Ag₂MgSnSe₄ [I4̄2m, tetragonal]; HSE06, with r2SCAN's spin-orbit correction; calculated band gap Eg in the photovoltaic cell 0.97 eV
PmUSn₃ [P4/mmm, tetragonal]; r2SCAN; D_calc 8.34 g/cc; decomposition energy ΔEd (compound minus competing phases) 154 meV atom⁻¹; density of states at the Fermi energy 0.68 per eV per atom
(NH₄)₃NaLiAl₇TiF₃₀ [P1, triclinic]; HSE06; magnetization M 0.00 μB/atom
Cu₄SiO₆ [C222, orthorhombic]; r2SCAN+U; energy by which the lowest altermagnetic ordering is favored over its best non-AM competitor -7.0 meV per magnetic atom
Sc₂Ti₂O₇ [Amm2, orthorhombic]; r2SCAN; heat of formation -3.51 eV per atom
Nb4Fe2Ge [Cmmm]; PBEsol; bulk modulus B0 204 GPa
B₆O (boron suboxide) [R3̄m, rhombohedral]; derived from r2SCAN and from diffusion Monte Carlo on cohesion (with LDA's fixed nodes); DMC cohesive energy density 0.867 eV/Å³
Bi₃TaO₈(0 1 1̄) slab [P1̄, triclinic]; r2SCAN; specific surface energy 0.67 J/m2
BaHg₃Sc₂Ru₂O₁₂ [Pn3̄, cubic]; r2SCAN+rVV10; magnetization M 0.00 μB/atom
Zn₉Fe₃N₈ [P1̄, triclinic]; r2SCAN; volume 11.4 Å³/atom
HgTeS₃ [P2₁/c, monoclinic]; r2SCAN; volume 26.7 Å³/atom
Cu₂O₃ (dicopper trioxide) [R3̄c, rhombohedral]; r2SCAN+rVV10; magnetization M 0.00 μB/atom
BaAu₂O₂ [I4₁/amd, tetragonal]; HSE06; calculated direct gap Eg^dir 2.62 eV
ordered Na₀.₅Li₀.₅Sn [R3̄m, rhombohedral]; r2SCAN; bulk modulus B0 21 GPa
FeSbO₄ (iron(III) antimonate) [I4₁md, tetragonal]; r2SCAN+U; bulk modulus B0 206 GPa
MgFe₂Ni₃Sb₃ [P3m1, trigonal]; r2SCAN; volume 17.1 Å³/atom
Cs4(CN)I3 [Cm]; HSE06; calculated direct gap Eg^dir 4.95 eV
Y₃Ni₆N [P2₁/m, monoclinic]; r2SCAN; volume 15.4 Å³/atom
Cu₃Sb₂ [P3, trigonal]; r2SCAN+rVV10; heat of formation 0.02 eV per atom
NiAu₄S₃ [P1, triclinic]; r2SCAN+rVV10; heat of formation -0.06 eV per atom
Th₂HfNbSb₂ [Immm, orthorhombic]; r2SCAN; volume 26.0 Å³/atom
Ti4Nb3Sn [Im-3m], (211) surface; r2SCAN; specific surface energy 2.12 J/m2
MnTi₂O₆ [I4₁md, tetragonal]; r2SCAN+U; D_calc 4.52 g/cc
ScNiAs [Pnma, orthorhombic]; r2SCAN with spin-orbit coupling; E_inv (r2SCAN, negative for inverted bands) -1.13 eV
ScAuSi [F4̄3m, cubic]; r2SCANh; calculated VBM–CBM gap 0.82 eV
Co₄RhPt₃ [Pmm2, orthorhombic]; r2SCAN; largest site-resolved magnetic moment 2.22 μ_B; spontaneous magnetization 1.18 T; unsigned degree of spin polarisation at EF 51 %; min(E_non-FM) − EFM 78 meV per magnetic atom
Tl5Si2 [I4/mmm]; r2SCAN; volume 28.3 Å³/atom
MgSb₃ [Im3̄, cubic], nonmagnetic calculation; r2SCAN+rVV10; volume 31.4 Å³/atom
TiNb₃Te₆(112̄2) slab [P6₃22, hexagonal]; r2SCAN+rVV10; workfunction 4.60 eV
Mg2(SO4)S [P212121]; r2SCAN+rVV10; D_calc 2.82 g/cc; decomposition energy ΔEd (compound minus competing phases) 85 meV atom⁻¹; atomisation energy per atom 4.66 eV per atom
Mn₂CuGa(2 1 1) slab [Fm3̄m, cubic]; r2SCAN; specific surface energy 1.44 J/m2
SrNd₂ZnO₅ [P4/ncc, tetragonal], nonmagnetic calculation; r2SCAN; D_calc 6.72 g/cc